formula, case, theory, remark, result
gaseous Ta(OMe)2, name: dimethoxotantalum, ωB97M-V//ωB97X-D3(BJ), a ground state's spin is unsure, Ta 6s share of the orbital emptied by vertical ionization 67 %; Ta 5d share of the orbital emptied by vertical ionization 31 %; root-mean-square radius of the orbital emptied by vertical ionization 1.8 Å
gaseous Ta(NMe2), name: (dimethylamido)tantalum, ωB97M-V//ωB97X-D3(BJ), "not a one-electron transition, so may not be a spectrum's first strong band", Ta 6s share of the orbital emptied by vertical ionization 81 %; Ta 5d share of the orbital emptied by vertical ionization 15 %; root-mean-square radius of the orbital emptied by vertical ionization 1.9 Å
gaseous Ta(OH), name: hydroxotantalum, ωB97M-V//ωB97X-D3(BJ), -, Ta 6s share of the orbital emptied by vertical ionization 89 %; share of the orbital emptied by vertical ionization that lies outside the free atoms' occupied shells 6 %; root-mean-square radius of the orbital emptied by vertical ionization 1.9 Å
gaseous Ta(NH2), name: amidotantalum, ωB97M-V//ωB97X-D3(BJ), "not a one-electron transition, so may not be a spectrum's first strong band", Ta 6s share of the orbital emptied by vertical ionization 81 %; Ta 5d share of the orbital emptied by vertical ionization 16 %; root-mean-square radius of the orbital emptied by vertical ionization 1.9 Å
gaseous Ta(NMe2)2, name: bis(dimethylamido)tantalum, ωB97M-V//ωB97X-D3(BJ), -, Ta 6s share of the orbital emptied by vertical ionization 55 %; Ta 5d share of the orbital emptied by vertical ionization 38 %; root-mean-square radius of the orbital emptied by vertical ionization 1.9 Å
gaseous TaCl(NMe2), name: chloro(dimethylamido)tantalum, ωB97M-V//ωB97X-D3(BJ), a ground state's spin is unsure; spin-contaminated, Ta 6s share of the orbital emptied by vertical ionization 52 %; Ta 5d share of the orbital emptied by vertical ionization 43 %; root-mean-square radius of the orbital emptied by vertical ionization 1.7 Å
gaseous Ta(OEt)2, name: diethoxotantalum, ωB97M-V//ωB97X-D3(BJ), a ground state's spin is unsure, Ta 6s share of the orbital emptied by vertical ionization 66 %; Ta 5d share of the orbital emptied by vertical ionization 32 %; root-mean-square radius of the orbital emptied by vertical ionization 1.8 Å